{"formula": "Sc3Ga3Al2N8", "sg": "P-4", "case": "neutral Sc antisite on the Ga site (site 2 of 2), 32-atom supercell", "xc": "r2SCAN", "calculated widest gap near the Fermi level [eV]": 3.421, "calculated gap between filled and empty levels [eV]": 3.421}